Simulation summary

formula; symmetry; case; method; remark; result
cassiterite (tin dioxide); -; interstitial vanadium diffusion, path: the lowest for long-range travel along one line, charge +3; r²SCAN; not checked against measurements; "Em 0.73 eV; pressure derivative of the migration barrier, dE_m/dP 2.6 Å³"
diffusion of the pair of substitutional P and a vacancy on Si sites along the (114)[1-10] symmetric tilt grain boundary in C11b MoSi2; -; -; RPBE; not checked against measurements; "barrier height for diffusive migration along [1-10] 1.59 eV; barrier height for diffusive migration along [22-1] 2.62 eV; lowest-direction migration energy relative to bulk 0.82 eV; migration barrier in the easiest direction minus the bulk's, plus the segregation energy -1.09 eV"
cubic titanium nitride (TiN); Fm-3m; Ga_i migration; PBEsol on r2SCAN geometries; not checked against measurements; "migration barrier in all three dimensions 1.43 eV; solution energy at the highest saddle point, relative to bulk Ga 11.79 eV"
diffusion of the interstitial C in bulk NiAl; -; -; r²SCAN; this method missed its lab check; migration energy barrier 0.43 eV
cubic ruthenium monosilicide (RuSi); Pm-3m; Be_i migration; PBEsol on r2SCAN geometries; not checked against measurements; "migration barrier in all three dimensions 0.97 eV; solution energy at the highest saddle point, relative to bulk Be 4.83 eV"
C-type yttrium oxide; -; vacancy-mediated gallium diffusion on the yttrium sublattice, path: the lowest for long-range travel, charge -3; HSE06; not checked against measurements; Em 2.25 eV
tetragonal TaTiN2; I41/amd; rhodium diffusion via vacancies, ordered compound, not a random alloy, X_N–V_N pair (X = migrating atom); optB86b-vdW on r2SCAN geometries; "not checked against measurements; activation energies built on it missed their lab check"; "migration barrier in all three dimensions 2.67 eV; highest saddle-point energy for solute jumps, relative to the most stable solute–vacancy pair 1.24 eV"
cubic trimolybdenum silicide (Mo3Si); Pm-3n; Li_i migration; PBEsol on r2SCAN geometries; not checked against measurements; "migration barrier in all three dimensions 0.45 eV; solution energy at the highest saddle point, relative to bulk Li 5.63 eV"
diffusion of the pair of substitutional Cl and a vacancy on Si sites in bulk fluorite NiSi2; -; -; PBEsol; not checked against measurements; migration energy barrier 1.60 eV
TaN; P-6m2; Ir migration by the interstitial mechanism; r²SCAN; not checked against measurements; "migration energy in the (001) plane 2.25 eV; Em (3D), upper bound 3.86 eV; solution energy at the highest saddle point, relative to bulk Ir 14.74 eV"
ZrB2; P6/mmm; Si migration by the vacancy mechanism, on Zr's site, paired with a vacancy of Zr; optB86b-vdW on r2SCAN geometries; "not checked against measurements; activation energies built on it missed their lab check"; "migration energy in the (001) plane 4.45 eV; Em (3D), upper bound 8.35 eV; highest saddle-point energy for solute jumps, relative to the most stable solute–vacancy pair 4.45 eV"
cubic titanium carbide (TiC); Fm-3m; V_Ti migration, self-diffusion; r²SCAN; "not checked against measurements; a lower path may be missing; activation energies built on it missed their lab check"; migration barrier in all three dimensions 4.82 eV